Simulation summary

Compound; Symmetry; System; Functional; Elastic strain energy [meV per atom]; Applied uniaxial stress (σ > 0 for tension) [GPa]
TiHfPb2O6; Fm-3m; -1.2% uniaxial strain along [110]; r2SCAN meta-GGA; 1.268; -2.524